First-principles data

According to r²SCAN+U, VMg2O3 in P-3m1, No. 164 has a gain of a spin spiral over the lowest collinear order of 9.7 meV per magnetic atom, a twist of the spin spiral of 805 ° per nm, a period of the spin spiral of 4 Å and an angle from collinear of the spiral's nearest spins that turn of 60 °.